compound & space group & method & formation energy [eV per atom] \\
\hline
MnHfO$_{3}$ & #148 & r2SCAN+U+rVV10 & -3.09 \\